DFT results

α-ZnP2O6, (110) surface, O-terminated, with P beneath
functional: DFT (r2SCAN)
specific surface energy: 0.63 J/m²

SnPtS (#29), (010) surface, S-terminated, with Pt beneath
functional: DFT (r2SCAN)
specific surface energy: 0.63 J/m²

WYB4 (#55), (100) surface, terminated by B (out of YWB), with B, YW (out of YWB), B, B, B, B, YWB, B, B, YWB and B beneath
functional: DFT (r2SCAN)
specific surface energy: 2.79 J/m²

AgBF4 (#62), (001) surface, F-terminated, with F and Ag beneath
functional: DFT (r2SCAN)
specific surface energy: 0.21 J/m²